{"compound": "CH4 on β-Mo2N(001) with both Mo and N atoms in the terminating layer", "method": "optB88-vdW//rev-vdW-DF2", "remark": "the same calculation in rev-vdW-DF2 missed its lab check on binding energies", "adsorption Gibbs free energy ΔG_ads(T, p) at T = 200 °C and p = 10 Pa, harmonic approximation [eV]": 0.65, "adsorption Gibbs free energy ΔG_ads(T, p) at T = 300 °C and p = 10 Pa, harmonic approximation [eV]": 0.83, "adsorption Gibbs free energy ΔG_ads(T, p) at T = 400 °C and p = 10 Pa, harmonic approximation [eV]": 1.00}
{"compound": "SiH3Br adsorbed on Si-terminated ZrSi2(021) (axes c < a < b)", "method": "rev-vdW-DF2", "remark": "this method missed its lab check on binding energies", "adsorption Gibbs free energy ΔG_ads(T, p) at T = 200 °C and p = 10 Pa, harmonic approximation [eV]": 0.66, "adsorption Gibbs free energy ΔG_ads(T, p) at T = 300 °C and p = 10 Pa, harmonic approximation [eV]": 0.90, "adsorption Gibbs free energy ΔG_ads(T, p) at T = 400 °C and p = 10 Pa, harmonic approximation [eV]": 1.13}
{"compound": "adsorbed MoCl5 on the Mo–Si-terminated t-MoSi2(110) surface (t = tetragonal)", "method": "r²SCAN+rVV10//rev-vdW-DF2", "remark": "the same calculation in rev-vdW-DF2 missed its lab check on binding energies", "adsorption Gibbs free energy ΔG_ads(T, p) at T = 200 °C and p = 10 Pa, harmonic approximation [eV]": -4.56, "adsorption Gibbs free energy ΔG_ads(T, p) at T = 300 °C and p = 10 Pa, harmonic approximation [eV]": -4.27, "adsorption Gibbs free energy ΔG_ads(T, p) at T = 400 °C and p = 10 Pa, harmonic approximation [eV]": -3.97}
{"compound": "SiCl3F adsorbed on C49 TiSi2(021) with Si termination (a < c < b setting)", "method": "r²SCAN+rVV10//rev-vdW-DF2", "remark": "the same calculation in rev-vdW-DF2 missed its lab check on binding energies", "adsorption Gibbs free energy ΔG_ads(T, p) at T = 200 °C and p = 10 Pa, harmonic approximation [eV]": 0.86, "adsorption Gibbs free energy ΔG_ads(T, p) at T = 300 °C and p = 10 Pa, harmonic approximation [eV]": 1.10, "adsorption Gibbs free energy ΔG_ads(T, p) at T = 400 °C and p = 10 Pa, harmonic approximation [eV]": 1.33}
{"compound": "CH2CHCCH adsorbed on the Mo(110) surface", "method": "RPBE//rev-vdW-DF2", "remark": "the same calculation in rev-vdW-DF2 missed its lab check on binding energies", "adsorption Gibbs free energy ΔG_ads(T, p) at T = 200 °C and p = 10 Pa, harmonic approximation [eV]": -2.19, "adsorption Gibbs free energy ΔG_ads(T, p) at T = 300 °C and p = 10 Pa, harmonic approximation [eV]": -1.88, "adsorption Gibbs free energy ΔG_ads(T, p) at T = 400 °C and p = 10 Pa, harmonic approximation [eV]": -1.57}
{"compound": "N(CH3)3 adsorbed on the Ni(111) surface", "method": "r²SCAN+rVV10//rev-vdW-DF2", "remark": "the same calculation in rev-vdW-DF2 missed its lab check on binding energies", "adsorption Gibbs free energy ΔG_ads(T, p) at T = 200 °C and p = 10 Pa, harmonic approximation [eV]": 0.00, "adsorption Gibbs free energy ΔG_ads(T, p) at T = 300 °C and p = 10 Pa, harmonic approximation [eV]": 0.25, "adsorption Gibbs free energy ΔG_ads(T, p) at T = 400 °C and p = 10 Pa, harmonic approximation [eV]": 0.50}
{"compound": "Al(CH3CH(CH2)CH3)Cl2 on the Al/Ni-terminated NiAl(110) surface", "method": "rev-vdW-DF2", "remark": "this method missed its lab check on binding energies", "adsorption Gibbs free energy ΔG_ads(T, p) at T = 200 °C and p = 10 Pa, harmonic approximation [eV]": -0.39, "adsorption Gibbs free energy ΔG_ads(T, p) at T = 300 °C and p = 10 Pa, harmonic approximation [eV]": -0.11, "adsorption Gibbs free energy ΔG_ads(T, p) at T = 400 °C and p = 10 Pa, harmonic approximation [eV]": 0.17}
{"compound": "Ru(acac)2(CO)2 adsorbed on Ru(0001)", "system": "acac: acetylacetonate", "method": "rev-vdW-DF2", "remark": "this method missed its lab check on binding energies", "adsorption Gibbs free energy ΔG_ads(T, p) at T = 200 °C and p = 10 Pa, harmonic approximation [eV]": -1.28, "adsorption Gibbs free energy ΔG_ads(T, p) at T = 300 °C and p = 10 Pa, harmonic approximation [eV]": -0.92, "adsorption Gibbs free energy ΔG_ads(T, p) at T = 400 °C and p = 10 Pa, harmonic approximation [eV]": -0.57}
{"compound": "SiFI3 on the Si-terminated (110) surface of Mo3Si", "method": "RPBE//rev-vdW-DF2", "remark": "the same calculation in rev-vdW-DF2 missed its lab check on binding energies; some starts fell apart, so it may be short-lived", "adsorption Gibbs free energy ΔG_ads(T, p) at T = 200 °C and p = 10 Pa, harmonic approximation [eV]": 0.58, "adsorption Gibbs free energy ΔG_ads(T, p) at T = 300 °C and p = 10 Pa, harmonic approximation [eV]": 0.85, "adsorption Gibbs free energy ΔG_ads(T, p) at T = 400 °C and p = 10 Pa, harmonic approximation [eV]": 1.11}
{"compound": "(CH3)2NNH2 adsorbed on the Ir(111) surface", "method": "rev-vdW-DF2", "remark": "this method missed its lab check on binding energies", "adsorption Gibbs free energy ΔG_ads(T, p) at T = 200 °C and p = 10 Pa, harmonic approximation [eV]": -0.41, "adsorption Gibbs free energy ΔG_ads(T, p) at T = 300 °C and p = 10 Pa, harmonic approximation [eV]": -0.13, "adsorption Gibbs free energy ΔG_ads(T, p) at T = 400 °C and p = 10 Pa, harmonic approximation [eV]": 0.15}
{"compound": "CH3NH2/Al3Sc(111) with mixed Al/Sc termination", "method": "RPBE//rev-vdW-DF2", "remark": "the same calculation in rev-vdW-DF2 missed its lab check on binding energies", "adsorption Gibbs free energy ΔG_ads(T, p) at T = 200 °C and p = 10 Pa, harmonic approximation [eV]": 0.56, "adsorption Gibbs free energy ΔG_ads(T, p) at T = 300 °C and p = 10 Pa, harmonic approximation [eV]": 0.80, "adsorption Gibbs free energy ΔG_ads(T, p) at T = 400 °C and p = 10 Pa, harmonic approximation [eV]": 1.03}
{"compound": "CH3Cl/NiSi(111) with mixed Ni/Si termination", "method": "rev-vdW-DF2", "remark": "this method missed its lab check on binding energies", "adsorption Gibbs free energy ΔG_ads(T, p) at T = 200 °C and p = 10 Pa, harmonic approximation [eV]": 0.66, "adsorption Gibbs free energy ΔG_ads(T, p) at T = 300 °C and p = 10 Pa, harmonic approximation [eV]": 0.86, "adsorption Gibbs free energy ΔG_ads(T, p) at T = 400 °C and p = 10 Pa, harmonic approximation [eV]": 1.06}
{"compound": "W(C6H6)2 adsorbed on the W(110) surface", "method": "rev-vdW-DF2", "remark": "this method missed its lab check on binding energies", "adsorption Gibbs free energy ΔG_ads(T, p) at T = 200 °C and p = 10 Pa, harmonic approximation [eV]": -0.78, "adsorption Gibbs free energy ΔG_ads(T, p) at T = 300 °C and p = 10 Pa, harmonic approximation [eV]": -0.54, "adsorption Gibbs free energy ΔG_ads(T, p) at T = 400 °C and p = 10 Pa, harmonic approximation [eV]": -0.29}
{"compound": "CH3C(CH2)OH adsorbed on Al/Co-terminated CoAl(110)", "method": "optB88-vdW//rev-vdW-DF2", "remark": "the same calculation in rev-vdW-DF2 missed its lab check on binding energies", "adsorption Gibbs free energy ΔG_ads(T, p) at T = 200 °C and p = 10 Pa, harmonic approximation [eV]": -0.08, "adsorption Gibbs free energy ΔG_ads(T, p) at T = 300 °C and p = 10 Pa, harmonic approximation [eV]": 0.22, "adsorption Gibbs free energy ΔG_ads(T, p) at T = 400 °C and p = 10 Pa, harmonic approximation [eV]": 0.50}
{"compound": "HCN/RhAl(110) with mixed Al/Rh termination", "method": "optB88-vdW//rev-vdW-DF2", "remark": "the same calculation in rev-vdW-DF2 missed its lab check on binding energies", "adsorption Gibbs free energy ΔG_ads(T, p) at T = 200 °C and p = 10 Pa, harmonic approximation [eV]": 0.01, "adsorption Gibbs free energy ΔG_ads(T, p) at T = 300 °C and p = 10 Pa, harmonic approximation [eV]": 0.27, "adsorption Gibbs free energy ΔG_ads(T, p) at T = 400 °C and p = 10 Pa, harmonic approximation [eV]": 0.51}
{"compound": "Si3H8 adsorbed on Ru/Si-terminated CsCl-type RuSi(110)", "method": "RPBE//rev-vdW-DF2", "remark": "the same calculation in rev-vdW-DF2 missed its lab check on binding energies; an adsorbate has partly split", "adsorption Gibbs free energy ΔG_ads(T, p) at T = 200 °C and p = 10 Pa, harmonic approximation [eV]": -0.84, "adsorption Gibbs free energy ΔG_ads(T, p) at T = 300 °C and p = 10 Pa, harmonic approximation [eV]": -0.52, "adsorption Gibbs free energy ΔG_ads(T, p) at T = 400 °C and p = 10 Pa, harmonic approximation [eV]": -0.22}